Computed values

| Compound | Symmetry | System | Theory | Computed bandgap [eV] | observed |
|---|---|---|---|---|---|
| In3Al2GaP5Bi | No. 8 | - | HSE06 | 0.74 | - |
| Hf4Al2CB | P-3m1 | - | HSE06 | 0.00 | - |
| Zr3Sb | No. 221 | - | rSCAN | 0.00 | - |
| Cs2K2OAt2 | No. 139 | - | r2SCAN | 1.54 | - |
| CaZn2PCl3 | Pm | on the lattice of CaZn2PBr3 | evGW0@r2SCAN | 3.95 | - |
| MgPb2Zn2Se5 | No. 119 | - | LAK | 0.77 | - |
| β1-trinickel silicide | - | uniaxially strained by +2% along [110], zero transverse strain | HSE03 | 0.00 | unstrained Ni3Si (Pm-3m): band gap = 0 eV (metallic, no gap) |
| Cs2SrSn2Se2S2 | No. 12 | - | PBEsol | 0.81 | - |